Computed values

Sc₄Bi₈Lu₃PbTe₂₄ (space group R3m, #160)
functional: r2SCAN+rVV10
net magnetic moment μ: 0.00 Bohr magnetons per atom